Simulation summary

crystal; symmetry; system; method; remark; isotropic component of the ⁹¹Zr hyperfine tensor [MHz]
monoclinic zirconium(IV) oxide; P21/c, No. 14; point defect Au_Zr, charge -2, spin 1/2, about C1 symmetry, nucleus: Zr with 7 O at 2.00 to 2.28 Å, 3.67 Å from the atom with the most spin; DD-PBE0 on HSE06 geometries; "hardly checked against measurements for such a metal; the isotropic part is numerically unsure by about 3 MHz; the isotropic part lacks core polarization"; -6.18